Compound & Symmetry & Case & Functional & Lattice parameter along the a axis [Å] & b-axis lattice constant [Å] & Unit-cell edge length c [Å] & D$_{calc}$ [g/cc] & Average nearest-neighbor distance [Å] & Distance from titanium to the closest atom in its first coordination shell [Å] \\
\hline
TiTeSe$_{2}$ & Pm & uniaxial strain ε = +3.6% along [100] & r2SCAN+D3(BJ) & 5.692 & 3.555 & 9.511 & 5.838 & 2.571 & 2.592 \\